Relaxed structures from a DFT study of interstitial O near the interface of HfO2/SiO2 on Si(110)

They can include metastable forms and reference structures, such as a clean host or a free molecule. Learned potentials proposed many of the starting structures, and made any amorphous part.

A periodic cell (H4Hf34O131Si122, charge -1, net moment 1 μB), relaxed in HSE06:
291
Lattice="10.8885 0 0 0 11.549 0 -0.6497 0.8591 35.8661" pbc="T T T"
Si 2.398 5.857 0.174
Si 2.549 9.855 0.238
Si 8.027 5.991 0.309
Si 1.169 7.91 0.329
Si 6.722 7.97 0.264
Si 7.907 10.039 0.331
Si 6.768 3.959 0.375
Si 6.503 0.382 0.524
Si 8.114 2.044 0.518
Si 2.591 2.138 0.47
Si 1.112 3.943 0.545
Si 1.241 0.223 0.554
Si 3.926 5.963 2.085
Si 5.31 7.905 2.184
Si 3.888 9.796 2.221
Si 5.352 4.066 2.288
Si 9.341 5.978 2.298
Si 10.724 7.916 2.297
Si 9.332 9.854 2.267
Si 5.183 0.203 2.401
Si 9.447 2.093 2.421
Si 3.933 2.176 2.382
Si 10.778 0.165 2.451
Si 10.7 4.054 2.452
Si 2.594 5.986 4.115
Si 6.641 0.183 4.241
Si 6.662 4.069 4.235
Si 8.007 5.994 4.223
Si 1.192 7.891 4.216
Si 6.618 7.892 4.164
Si 2.574 9.791 4.2
Si 7.996 9.807 4.208
Si 1.251 0.181 4.309
Si 7.988 2.116 4.256
Si 2.543 2.155 4.271
Si 1.21 4.087 4.311
Si 5.281 0.198 6.146
Si 5.287 4.06 6.138
Si 3.915 5.977 6.094
Si 9.36 5.987 6.146
Si 5.282 7.89 6.099
Si 3.937 9.811 6.129
Si 9.359 9.808 6.142
Si 10.722 0.19 6.16
Si 3.935 2.134 6.156
Si 9.368 2.127 6.177
Si 10.723 4.066 6.22
Si 10.742 7.893 6.154
Si 1.226 0.192 8.029
Si 7.988 5.983 8.046
Si 6.609 7.888 8.032
Si 6.632 0.202 8.063
Si 2.573 2.129 8.071
Si 8.001 2.129 8.104
Si 1.21 4.048 8.139
Si 6.637 4.05 8.062
Si 2.579 5.963 8.064
Si 1.23 7.902 8.064
Si 2.585 9.821 8.065
Si 7.975 9.807 8.061
Si 9.415 5.997 9.904
Si 10.698 11.726 9.866
Si 3.89 2.135 10.019
Si 9.405 2.121 10.012
Si 5.306 4.026 10.002
Si 3.913 5.931 10.029
Si -0.136 7.919 9.969
Si 5.244 7.886 9.953
Si 3.906 9.825 10.032
Si 9.351 9.815 9.972
Si 5.266 11.75 9.972
Si -0.162 4.071 10.067
Si 2.361 2.168 11.842
Si 6.857 4.019 11.795
Si 8.085 5.998 11.79
Si 6.699 7.878 11.779
Si 1.118 11.73 11.753
Si 6.667 11.764 11.843
Si 1.241 7.869 11.879
Si 8.033 9.82 11.934
Si 8.105 2.051 11.975
Si 2.541 5.94 11.982
Si 2.52 9.845 11.973
Si 1.023 4.07 12.123
Si 5.369 4.102 13.513
Si 5.154 0.439 13.593
Si 3.834 2.345 13.58
Si 5.385 8.008 13.683
Si 4.102 9.926 13.749
Si -0.14 11.708 13.7
Si 4.072 6.007 13.789
Si 9.274 5.993 13.791
Si -0.08 7.777 13.788
Si 9.484 9.682 13.843
Si 9.21 1.89 14.11
Si 10.425 3.985 14.138
O 1.223 11.859 14.663
H 5.881 0.705 14.834
H 8.281 6.204 14.88
O 6.354 8.331 14.964
O 3.289 2.786 15.101
O 5.628 3.955 15.175
O 0.829 7.783 15.186
O 3.508 5.473 15.271
O 8.739 9.328 15.272
O 8.243 1.474 15.399
O 3.87 9.718 15.373
O 0.214 4.222 15.642
Si 4.106 4.03 15.832
Si 7.265 9.234 15.945
O 6.844 10.799 16.088
Si 1.243 11.525 16.234
O 0.432 10.133 16.351
Si 7.621 0.579 16.635
Si 0.925 8.609 16.567
Si 3.445 9.913 16.901
O 2.686 11.345 16.917
O 0.489 1.129 17.005
Si -0.181 4.485 17.181
O 2.424 8.674 17.169
O 9.346 5.357 17.329
O 4.046 3.912 17.41
O 7.177 8.517 17.366
O 6.549 1.416 17.533
O 8.789 11.625 17.632
O -0.04 8.024 17.686
O 10.388 3.14 18.004
O 0.994 5.256 17.973
O 4.52 9.938 18.103
Si 0.466 1.921 18.392
O 7.031 5.907 18.636
Si 8.617 5.757 18.697
O 1.921 2.312 18.984
Si 6.524 1.808 19.12
O 8.98 7.33 19.136
Hf 6.852 7.949 19.211
Si 10.478 7.993 19.24
O 7.305 3.178 19.344
Hf 3.659 3.726 19.342
Hf 9.117 11.12 19.503
O -0.117 1.007 19.628
Si 1.212 5.513 19.581
O 5.015 2.062 19.743
O 4.778 7.934 19.67
Si 4.244 9.513 19.672
O 2.796 5.543 19.776
O 7.731 9.62 19.916
O 7.275 0.618 19.975
O 0.567 6.958 19.987
O 10.384 9.432 19.967
O 8.979 4.993 20.072
O 2.756 9.841 20.139
O 0.539 4.34 20.451
O 5.01 4.823 20.478
Hf 6.979 4.568 20.727
O 5.272 10.145 20.739
O 6.711 6.749 21.02
Hf 1.606 1.462 21.064
O 2.995 2.953 21.103
Hf 4.505 6.681 21.451
O 9.044 11.287 21.529
Hf 6.932 10.791 21.655
O 3.164 12.047 21.818
Hf 10.078 4.651 21.92
Hf 4.578 2.128 21.989
O 3.083 7.981 22.008
O 0.721 11.21 21.977
O 6.365 3.098 22.067
O 9.535 7.465 22.128
Hf 2.479 10.006 22.158
Hf 9.996 9.445 22.259
O 8.067 5.05 22.497
O 5.636 12.031 22.627
O 9.418 2.899 22.718
O 7.81 9.236 22.658
O 0.994 2.185 22.79
O 3.407 5.579 22.76
Hf 7.736 7.116 22.858
O 0.948 8.785 22.946
O 0.523 5.531 22.956
O 5.608 7.41 23.115
Hf 10.119 0.905 23.235
Hf 1.766 6.969 23.444
O 3.755 2.919 23.704
O 8.18 0.957 23.808
Hf 7.543 2.907 23.79
O 3.745 10.014 23.78
O 9.835 10.531 23.901
O 5.984 4.681 24.468
Hf 4.028 4.887 24.525
O 6.24 10.134 24.605
Hf 4.904 11.671 24.556
Hf 1.892 2.337 24.723
Hf 4.876 8.48 24.686
O 6.025 1.856 24.839
O 8.322 6.613 24.768
O 3.329 7.074 24.793
O 0.168 1.22 24.99
O 3.09 0.821 25.235
O 2.132 4.31 25.26
O 0.689 6.772 25.333
Hf 8.24 10.498 25.365
O 7.953 3.501 25.646
O 9.572 9.089 25.884
O 5.865 7.121 25.995
Hf 7.102 5.413 26.092
Hf 9.796 7.244 26.119
O 8.893 11.991 26.396
O 4.515 9.256 26.613
O 5.153 11.807 26.604
O 3.986 5.46 26.664
Hf 6.392 2.213 26.799
Hf 1.819 5.695 26.806
O 1.58 2.07 26.859
Hf -0.126 12.092 27.026
O 7.339 9.905 27.061
Hf 3.204 0.837 27.421
O 4.43 2.547 27.418
O 6.299 4.103 27.435
O 8.573 6.102 27.351
O 1.693 10.855 27.352
O 2.413 7.618 27.476
O 0.159 4.773 27.586
Hf 4.491 7.409 27.563
Hf 5.728 10.313 27.948
O -0.176 7.477 28.001
O 2.493 4.403 28.306
Hf 1.134 9.043 28.262
O 6.817 1.158 28.44
O -0.482 1.816 28.405
Hf 4.502 4.392 28.469
O 10.368 10.479 28.473
Hf 1.031 3.058 28.674
O 5.782 6.084 28.766
Hf 9.77 5.688 28.995
O 5.314 8.641 28.98
O 4.214 11.461 29.016
O 2.502 1.772 29.314
O 3.863 6.331 29.31
O 8.3 4.554 29.712
Si 9.604 10.618 29.9
O 8.072 11.122 29.908
Si 7.296 0.993 29.978
O 1.848 8.943 30.043
O 0.234 4.338 30.146
O 4.666 3.321 30.322
O 8.312 2.112 30.51
O 9.548 9.145 30.476
Hf 4.048 1.171 30.566
Hf 5.395 7.226 30.575
O 9.701 6.683 30.711
O -0.37 11.555 30.846
O 5.982 0.89 30.894
O 7.26 7.735 30.935
Si 8.195 3.644 31.023
Si 8.822 7.921 31.223
O 4.064 8.378 31.463
Si 2.474 8.478 31.476
O 0.5 2.323 31.718
Si 0.076 3.891 31.708
Si 5.253 4.026 31.71
O 5.036 5.591 31.716
O 6.831 3.754 31.868
O 1.82 7.055 31.915
Si -0.171 0.907 32.148
O 9.399 3.981 32.081
O 3.283 11.822 32.144
O 2.023 9.518 32.627
O 1.086 4.685 32.687
O 4.442 3.143 32.834
O 8.925 8.289 32.805
O 9.308 1.106 32.924
Si 2.295 11.019 33.129
Si 1.303 6.221 33.175
O 0.861 11.757 33.161
O -0.15 6.66 33.703
Si 9.574 7.672 34.112
Si 4.365 3.079 34.45
Si 8.969 1.156 34.491
O 2.286 6.417 34.48
O 2.763 10.906 34.701
O 8.145 2.491 34.922
O 2.824 3.081 34.942
O 8.458 6.847 34.945
H 5.17 8.791 34.942
O 8.18 11.34 34.898
O 5.04 1.71 35.015
O 5.119 4.421 34.986
O 10.23 8.838 35.032
O -0.52 1.267 35.253
H -0.489 4.623 35.281

A periodic cell (H4Hf34O131Si122, charge -2), relaxed in HSE06:
291
Lattice="10.8885 0 0 0 11.549 0 -0.6497 0.8591 35.8661" pbc="T T T"
Si 2.382 5.864 0.162
Si 2.546 9.853 0.221
Si 8.025 5.982 0.316
Si 1.145 7.916 0.304
Si 6.72 7.963 0.253
Si 7.897 10.039 0.319
Si 6.758 3.957 0.377
Si 1.238 0.223 0.54
Si 6.491 0.381 0.514
Si 8.106 2.041 0.508
Si 2.586 2.141 0.451
Si 1.102 3.945 0.532
Si 3.911 5.966 2.077
Si 5.302 7.905 2.173
Si 3.874 9.794 2.213
Si 5.338 4.068 2.285
Si 9.332 5.978 2.304
Si 10.714 7.918 2.285
Si 9.323 9.857 2.257
Si 5.17 0.201 2.393
Si 10.778 0.163 2.443
Si 9.442 2.089 2.41
Si 3.92 2.176 2.372
Si 10.692 4.053 2.444
Si 2.583 5.987 4.109
Si 6.629 0.184 4.232
Si 7.979 2.116 4.245
Si 6.651 4.069 4.23
Si 7.996 5.995 4.224
Si 1.179 7.892 4.208
Si 6.607 7.893 4.156
Si 2.565 9.79 4.196
Si 7.987 9.809 4.199
Si 1.241 0.18 4.306
Si 2.534 2.154 4.262
Si 1.2 4.087 4.303
Si 5.271 0.199 6.139
Si 3.924 2.135 6.149
Si 5.276 4.061 6.133
Si 3.904 5.979 6.088
Si 9.348 5.988 6.145
Si 5.272 7.891 6.093
Si 10.73 7.894 6.147
Si 3.927 9.812 6.125
Si 9.346 9.809 6.136
Si 10.71 0.191 6.155
Si 9.355 2.128 6.169
Si 10.712 4.067 6.214
Si 1.213 0.193 8.024
Si 7.977 5.985 8.045
Si 6.596 7.89 8.027
Si 6.62 0.204 8.057
Si 2.562 2.131 8.064
Si 7.99 2.131 8.098
Si 1.197 4.05 8.134
Si 6.624 4.052 8.059
Si 2.568 5.965 8.059
Si 1.217 7.904 8.059
Si 2.573 9.823 8.061
Si 7.963 9.809 8.057
Si 9.403 6 9.902
Si 5.231 7.888 9.948
Si 10.685 11.728 9.861
Si 3.876 2.137 10.013
Si 9.392 2.123 10.008
Si 5.292 4.029 9.999
Si 3.899 5.933 10.025
Si -0.149 7.922 9.966
Si 3.892 9.828 10.029
Si 9.337 9.817 9.969
Si 5.253 11.753 9.967
Si -0.174 4.074 10.065
Si 2.344 2.17 11.833
Si 6.844 4.021 11.79
Si 8.071 6.001 11.786
Si 6.686 7.881 11.775
Si 1.101 11.731 11.75
Si 6.654 11.767 11.838
Si 1.225 7.873 11.879
Si 8.021 9.822 11.934
Si 8.092 2.053 11.971
Si 2.527 5.944 11.978
Si 2.507 9.848 11.971
Si 1.007 4.073 12.124
Si 5.352 4.106 13.504
Si 5.14 0.444 13.587
Si 3.819 2.349 13.569
Si 5.376 8.015 13.683
Si 4.091 9.931 13.747
Si -0.156 11.713 13.698
Si 4.059 6.014 13.785
Si 9.258 5.997 13.789
Si -0.096 7.781 13.791
Si 9.468 9.686 13.85
Si 9.194 1.892 14.111
Si 10.404 3.988 14.143
O 1.208 11.872 14.652
H 5.872 0.711 14.824
H 8.26 6.209 14.873
O 6.349 8.343 14.954
O 3.269 2.793 15.082
O 5.608 3.956 15.162
O 0.812 7.784 15.185
O 3.492 5.475 15.258
O 8.724 9.327 15.273
O 8.23 1.478 15.394
O 3.863 9.721 15.366
O 0.183 4.226 15.643
Si 4.087 4.031 15.829
Si 7.249 9.241 15.958
O 6.836 10.811 16.075
Si 1.23 11.535 16.227
O 0.423 10.139 16.326
Si 7.616 0.583 16.644
Si 0.911 8.616 16.567
Si 3.434 9.92 16.898
O 2.677 11.353 16.895
O 0.478 1.138 16.996
Si -0.22 4.482 17.189
O 2.412 8.681 17.154
O 9.306 5.35 17.326
O 4.023 3.909 17.399
O 7.153 8.526 17.369
O 6.547 1.431 17.529
O 8.787 11.623 17.625
O -0.053 8.041 17.687
O 10.353 3.13 17.995
O 0.95 5.259 17.972
O 4.508 9.951 18.092
Si 0.447 1.923 18.393
O 7.002 5.93 18.61
Si 8.581 5.764 18.697
O 1.897 2.327 18.975
Si 6.516 1.82 19.123
O 8.963 7.336 19.122
Hf 6.83 7.95 19.236
Si 10.458 7.997 19.244
O 7.289 3.192 19.347
Hf 3.645 3.733 19.349
Hf 9.099 11.124 19.516
O -0.131 1.002 19.619
Si 1.176 5.505 19.586
O 4.753 7.934 19.645
O 5.004 2.067 19.731
Si 4.231 9.515 19.665
O 2.759 5.533 19.758
O 7.726 9.628 19.903
O 7.263 0.623 19.965
O 0.544 6.959 19.984
O 10.367 9.43 19.975
O 8.941 5.014 20.078
O 2.746 9.85 20.123
O 4.994 4.843 20.448
O 0.49 4.346 20.458
Hf 6.954 4.577 20.748
O 5.276 10.13 20.721
O 6.704 6.754 21.014
Hf 1.585 1.462 21.075
O 2.982 2.958 21.095
Hf 4.497 6.7 21.454
O 9.021 11.295 21.533
Hf 6.923 10.781 21.664
O 3.152 12.048 21.789
Hf 10.049 4.725 21.945
Hf 4.574 2.133 21.986
O 3.06 7.989 21.993
O 0.704 11.205 21.967
O 6.331 3.137 22.087
O 9.521 7.428 22.171
Hf 2.459 10.015 22.154
Hf 9.981 9.438 22.275
O 8.021 5.068 22.532
O 7.807 9.218 22.631
O 5.635 12.038 22.601
O 0.992 2.169 22.805
O 9.433 2.975 22.751
O 3.436 5.581 22.751
Hf 7.708 7.111 22.936
O 0.558 5.523 22.959
O 0.932 8.787 22.96
O 5.587 7.444 23.077
Hf 10.083 0.941 23.263
Hf 1.774 6.973 23.455
O 3.758 2.904 23.691
O 3.732 10.055 23.749
O 8.181 1.041 23.829
Hf 7.533 3.008 23.865
O 9.791 10.543 23.894
Hf 4.061 4.867 24.52
Hf 4.917 11.689 24.543
O 6.012 4.673 24.582
O 6.261 10.155 24.578
Hf 1.893 2.33 24.728
Hf 4.862 8.501 24.68
O 6.014 1.869 24.835
O 8.309 6.674 24.828
O 3.322 7.08 24.787
O 0.155 1.217 25.011
O 3.1 0.821 25.233
O 2.148 4.296 25.244
O 0.708 6.766 25.341
Hf 8.252 10.468 25.414
O 7.955 3.465 25.725
O 5.866 7.196 25.858
O 9.65 9.127 25.927
Hf 9.822 7.253 26.116
Hf 7.022 5.458 26.37
O 8.87 11.986 26.44
O 4.035 5.427 26.601
O 4.522 9.273 26.611
O 5.172 11.777 26.584
Hf 6.467 2.103 26.805
Hf 1.886 5.683 26.805
O 1.6 2.063 26.855
O 7.346 9.829 27.07
Hf -0.117 12.08 27.054
O 1.692 10.851 27.349
Hf 3.242 0.856 27.412
O 4.467 2.516 27.403
O 8.693 6.062 27.355
Hf 4.58 7.394 27.537
O 2.454 7.579 27.503
O 6.449 3.872 27.616
O 0.233 4.776 27.612
O -0.151 7.494 28.03
Hf 5.747 10.322 27.955
O 6.068 6.088 28.12
O 2.586 4.392 28.284
Hf 1.188 9.028 28.253
O -0.426 1.814 28.43
Hf 4.632 4.452 28.434
O 6.796 0.933 28.45
O -0.496 10.466 28.52
Hf 1.096 3.078 28.652
Hf 9.847 5.697 29.012
O 5.338 8.638 28.987
O 4.214 11.451 29.025
O 2.53 1.776 29.32
O 4.06 6.29 29.323
O 8.354 4.587 29.735
Si 7.305 0.929 29.993
O 1.904 8.95 30.048
Si 9.661 10.589 29.959
O 8.132 11.09 30.028
O 0.29 4.313 30.164
O 4.714 3.329 30.309
O 8.298 2.111 30.43
Hf 5.357 7.232 30.549
Hf 4.068 1.181 30.553
O 9.609 9.123 30.557
O 9.772 6.663 30.756
O 7.293 7.663 30.827
O 5.997 0.872 30.922
O -0.293 11.532 30.889
Si 8.22 3.627 30.999
Si 8.826 7.875 31.21
O 4.102 8.384 31.52
Si 2.507 8.485 31.48
Si 0.107 3.87 31.715
Si 5.299 4.022 31.694
O 5.125 5.591 31.734
O 0.556 2.311 31.781
O 6.87 3.715 31.875
O 1.85 7.062 31.924
O 9.426 3.923 32.074
Si -0.127 0.898 32.179
O 3.289 11.845 32.154
O 2.045 9.525 32.634
O 1.087 4.691 32.71
O 4.462 3.155 32.826
O 8.836 8.218 32.815
O 9.327 1.096 32.922
Si 2.321 11.024 33.135
Si 1.312 6.229 33.169
O 0.879 11.75 33.229
O -0.131 6.688 33.712
Si 9.555 7.658 34.105
Si 4.364 3.086 34.431
Si 8.956 1.159 34.477
O 2.293 6.419 34.486
O 2.798 10.894 34.713
O 8.123 2.491 34.907
O 2.822 3.084 34.93
H 5.166 8.78 34.934
O 8.165 11.344 34.887
O 5.032 1.716 35.012
O 5.106 4.424 34.995
O 8.486 6.811 34.984
O 10.195 8.847 35.02
O -0.554 1.28 35.276
H -0.503 4.622 35.275

A periodic cell (H4Hf34O131Si122, charge -2), relaxed in HSE06:
291
Lattice="10.8885 0 0 0 11.549 0 -0.6497 0.8591 35.8661" pbc="T T T"
Si 2.407 5.847 0.196
Si 8.037 5.984 0.325
Si 1.176 7.9 0.34
Si 6.728 7.961 0.273
Si 2.554 9.849 0.262
Si 7.91 10.032 0.339
Si 6.779 3.955 0.409
Si 6.509 0.376 0.547
Si 8.122 2.037 0.534
Si 2.597 2.127 0.479
Si 1.242 0.213 0.572
Si 1.119 3.932 0.56
Si 3.933 5.954 2.102
Si 5.316 7.897 2.192
Si 3.892 9.787 2.239
Si 5.358 4.058 2.313
Si 9.351 5.972 2.31
Si 10.733 7.909 2.308
Si 9.341 9.846 2.272
Si 5.187 0.192 2.42
Si 9.458 2.083 2.432
Si 3.939 2.166 2.392
Si 10.787 0.156 2.469
Si 10.707 4.045 2.465
Si 2.601 5.977 4.125
Si 8.015 5.985 4.23
Si 1.199 7.882 4.227
Si 6.627 7.883 4.167
Si 2.581 9.781 4.213
Si 8.005 9.797 4.211
Si 1.26 0.171 4.321
Si 6.65 0.173 4.252
Si 2.551 2.145 4.277
Si 7.995 2.106 4.261
Si 1.219 4.077 4.319
Si 6.671 4.06 4.251
Si 5.293 4.05 6.147
Si 3.923 5.968 6.098
Si 5.29 7.879 6.099
Si 3.947 9.8 6.133
Si 9.366 9.798 6.144
Si 5.29 0.187 6.154
Si 10.729 0.18 6.166
Si 3.944 2.123 6.159
Si 9.376 2.117 6.178
Si 10.731 4.055 6.225
Si 9.369 5.976 6.15
Si 10.748 7.883 6.16
Si 7.995 5.971 8.046
Si 6.619 7.877 8.027
Si 1.235 11.729 8.028
Si 2.582 2.117 8.07
Si 8.008 2.118 8.101
Si 1.219 4.037 8.139
Si 6.644 4.039 8.066
Si 2.587 5.952 8.063
Si 1.237 7.891 8.067
Si 2.593 9.81 8.063
Si 7.982 9.797 8.061
Si 6.64 11.741 8.068
Si 9.425 5.983 9.899
Si 5.253 7.872 9.941
Si 10.703 11.715 9.858
Si 3.898 2.122 10.015
Si 9.414 2.111 10.002
Si 5.313 4.012 10.003
Si 3.923 5.918 10.02
Si -0.133 7.907 9.967
Si 3.917 9.812 10.022
Si 9.357 9.805 9.969
Si 5.275 11.74 9.978
Si -0.152 4.06 10.064
Si 1.127 11.714 11.738
Si 2.365 2.155 11.83
Si 6.865 4.003 11.791
Si 8.091 5.981 11.778
Si 6.712 7.863 11.759
Si 6.677 11.757 11.849
Si 1.245 7.852 11.873
Si 2.523 9.828 11.949
Si 8.038 9.809 11.928
Si 8.121 2.041 11.963
Si 2.548 5.927 11.964
Si 1.032 4.059 12.119
Si 5.371 4.095 13.502
Si 5.152 0.43 13.591
Si 3.838 2.339 13.566
Si 5.394 8 13.654
Si 4.106 9.913 13.71
Si -0.124 11.681 13.684
Si 4.077 6.004 13.765
Si 9.274 5.972 13.78
Si -0.084 7.755 13.777
Si 9.489 9.661 13.831
Si 9.244 1.874 14.085
Si 10.441 3.976 14.137
O 1.238 11.818 14.642
H 5.849 0.68 14.852
H 8.28 6.183 14.867
O 6.365 8.321 14.926
O 3.279 2.79 15.073
O 5.617 3.955 15.161
O 3.5 5.474 15.236
O 0.799 7.752 15.183
O 8.269 1.442 15.349
O 8.754 9.284 15.253
O 3.853 9.678 15.317
O 0.224 4.228 15.634
Si 4.091 4.034 15.818
Si 7.276 9.204 15.932
O 6.872 10.776 16.041
Si 1.25 11.495 16.221
O 0.428 10.109 16.337
Si 7.656 0.551 16.597
Si 0.91 8.581 16.564
Si 3.445 9.865 16.854
O 2.7 11.304 16.88
O 0.515 1.119 16.973
O 2.424 8.628 17.115
Si -0.182 4.471 17.181
O 9.348 5.342 17.321
O 7.177 8.478 17.335
O 6.584 1.424 17.445
O 4.012 3.926 17.387
O 8.818 11.599 17.591
O -0.036 8.003 17.698
O 10.366 3.109 17.961
O 0.992 5.222 17.988
O 4.538 9.87 18.027
Si 0.458 1.905 18.367
O 7.021 5.89 18.573
Si 8.598 5.727 18.688
Si 6.532 1.791 19.039
O 1.899 2.332 18.96
O 8.969 7.299 19.124
Hf 6.827 7.896 19.194
O 7.306 3.154 19.315
Hf 3.645 3.708 19.335
Si 10.46 7.966 19.251
Hf 9.109 11.098 19.489
O -0.123 0.988 19.591
O 5.005 2.033 19.603
Si 1.188 5.477 19.605
O 4.749 7.831 19.562
Si 4.213 9.405 19.581
O 2.77 5.525 19.81
O 7.738 9.578 19.849
O 7.241 0.574 19.883
O 0.532 6.918 20
O 10.374 9.409 19.967
O 2.712 9.693 20.002
O 8.947 4.966 20.067
O 5.01 4.792 20.417
O 0.51 4.3 20.461
O 5.252 10.02 20.646
Hf 6.958 4.512 20.742
Hf 1.582 1.478 21.045
O 6.695 6.697 20.986
O 3.029 2.932 21.099
Hf 4.452 6.639 21.397
O 3.146 11.927 21.442
O 8.985 11.267 21.498
Hf 6.905 10.694 21.572
Hf 4.631 1.932 21.824
Hf 10.041 4.667 21.932
O 3.014 7.938 21.922
Hf 2.43 9.984 22.025
O 0.695 11.22 21.956
O 6.35 3.041 22.052
O 9.484 7.44 22.138
Hf 9.952 9.446 22.263
O 8.027 5.035 22.523
O 7.773 9.209 22.631
O 5.678 11.922 22.552
O 9.443 2.924 22.735
O 1.057 2.157 22.827
O 3.457 5.576 22.806
Hf 7.677 7.11 22.872
O 0.905 8.77 22.888
O 0.505 5.497 22.972
O 5.525 7.499 22.983
Hf 10.155 0.941 23.312
Hf 1.744 6.962 23.389
O 3.791 2.102 23.599
O 3.674 10.123 23.647
O 8.25 1.028 23.918
Hf 7.533 2.971 23.854
O 9.803 10.549 23.882
O 6.04 4.59 24.495
Hf 4.807 11.865 24.54
Hf 4.83 8.664 24.57
O 6.195 10.23 24.59
Hf 2.016 2.321 24.725
Hf 4.272 5.409 24.667
O 8.27 6.744 24.79
O 3.203 7.284 24.757
O 6.083 1.854 24.88
O 0.242 1.238 25.035
O 2.45 4.32 25.2
O 0.718 6.736 25.337
O 2.998 0.694 25.413
Hf 8.226 10.58 25.392
O 5.565 6.927 25.479
O 7.939 3.459 25.75
O 9.553 9.152 25.886
Hf 9.847 7.29 26.074
Hf 7.139 5.541 26.238
O 8.966 12.015 26.459
O 4.641 9.181 26.579
O 5.131 11.791 26.623
Hf 6.467 2.297 26.82
O 4.022 5.489 26.768
Hf 1.899 5.7 26.818
O 1.633 2.108 26.922
O 7.357 9.994 27.102
Hf -0.066 12.086 27.078
O 8.919 5.852 27.167
O 4.44 2.537 27.369
O 1.759 10.823 27.447
Hf 3.241 0.829 27.485
Hf 4.781 7.339 27.511
O 6.302 4.154 27.564
O 0.294 4.713 27.611
O 2.486 7.534 27.617
O 6.633 6.786 27.68
Hf 5.707 10.302 27.941
O -0.157 7.5 27.992
Hf 1.227 8.999 28.295
O 2.537 4.504 28.445
O 6.852 1.299 28.494
O -0.396 1.776 28.504
Hf 4.484 4.249 28.512
O -0.462 10.465 28.511
Hf 1.09 3.063 28.7
Hf 9.87 5.688 28.955
O 5.247 8.68 29.076
O 4.288 11.477 29.091
O 4.625 6.135 29.261
O 2.612 1.839 29.385
O 8.345 4.635 29.722
Si 9.649 10.64 29.916
O 8.151 11.225 29.91
Si 7.353 1.075 30.006
O 1.852 8.955 30.12
O 0.268 4.356 30.169
O 4.722 3.343 30.4
O 9.491 9.184 30.512
Hf 4.126 1.178 30.632
O 8.349 2.2 30.573
O 9.767 6.715 30.681
Hf 5.378 7.326 30.669
O -0.302 11.525 30.907
O 6.06 0.93 30.956
Si 8.225 3.744 31.041
O 7.279 7.676 30.979
Si 8.845 7.904 31.216
O 4.044 8.426 31.598
Si 2.452 8.515 31.556
O 0.501 2.346 31.742
Si 0.097 3.917 31.722
Si 5.275 4.11 31.766
O 4.994 5.663 31.846
O 6.866 3.889 31.896
O 1.821 7.076 31.974
O 9.43 4.057 32.114
Si -0.14 0.922 32.174
O 3.331 11.813 32.202
O 1.125 4.682 32.715
O 1.972 9.55 32.702
O 8.962 8.247 32.812
O 9.33 1.104 32.946
O 4.494 3.161 32.874
Si 1.329 6.21 33.214
Si 2.312 11.048 33.176
O 0.903 11.833 33.227
O -0.117 6.633 33.78
Si 9.591 7.649 34.128
Si 8.964 1.151 34.5
Si 4.376 3.084 34.476
O 2.32 6.402 34.52
O 2.791 10.915 34.748
O 8.136 2.486 34.932
O 8.167 11.335 34.899
O 5.044 1.712 35.048
O 2.83 3.073 34.956
O 5.11 4.424 35.042
O 8.466 6.833 34.965
H 5.178 8.778 34.95
O 10.228 8.826 35.057
O -0.549 1.256 35.306
H -0.487 4.604 35.303
